Co on C's site in C (Fd-3m) (charge 0, spin 1/2, about C2v symmetry, nucleus: Co with 4 C at 1.73 to 1.75 Å, part of the defect and with the most spin) was studied in DD-PBE0 on HSE06 geometries (remark: not checked against measurements), where its quadrupolar coupling constant C_Q of ⁵⁹Co equals -162 MHz.
Within DD-PBE0 on HSE06 geometries, a substitutional cobalt impurity at the silicon site in disilicon dinitride oxide (Cmc21, no. 36) (charge -2, spin 3/2, about C1 symmetry, nucleus: Co with 1 O at 1.87 Å and 3 N at 1.95 to 1.96 Å, part of the defect and with the most spin) (remark: not checked against measurements) is found to have a quadrupolar coupling constant C_Q of ⁵⁹Co of 48.0 MHz.